DFT results

Within ωB97M-V//r²SCAN+rVV10, the reaction Al* + 3 F* + 3 SiH4(g) → AlH3(g) + 3 SiH3F(g) at the added Al atom (originally bonded to 5 F) on α-AlF₃ (011̄2) surface with one additional AlF₃ unit on it (1.92 nm² cell) (remark: r2SCAN+rVV10 missed its lab check on which materials etch) is found to have an overall energy of reaction per atom etched of 5.06 eV. Within r²SCAN+rVV10, a B atom (bonded to 4 H and B, and to 2 W of the surface) of intact adsorbed B2H6 on clean (110) surface of tungsten (coverage 0.88 per nm²) (remark: partly dissociated, with a bond stretched by over 18%; at best metastable, as a reacted form is lower) is found to have a smallest bonded B–H distance of 1.38 Å, a maximum B–H bond length of 1.43 Å, a boron–boron bond length of 1.80 Å, a bond length between adsorbate B and surface W of 2.32 Å and a perpendicular height above the outermost heavy atom of the adsorbate-free substrate of 1.9 Å. Within HSE06 on r²SCAN geometries, an In atom (bonded to 5 O; 2.30 Å from the defect) at an O vacancy holding two H (charge +2; as one H on metal and a hydroxyl; the missing O was bonded to 3 In; nearest metals In at 2.0 Å, In at 2.1 Å, In at 2.3 Å, Zn at 3.1 Å and In at 3.2 Å) in InGaZnO₄ (amorphous) (remark: such values missed their lab check, which had only other elements; a learned potential made the glass) is found to have a QCC C_Q for In-115 of 355 MHz. The Ge_B defect in c-BN (charge +1) was studied in HSE06 (remark: from a small supercell, whose images affect the defect strongly), where its Ge-N bond length (4 nearest N atoms) equals 1.76 Å and its stretching force constant between germanium and each of its 4 nearest nitrogen atoms equals 28.0 eV/Å².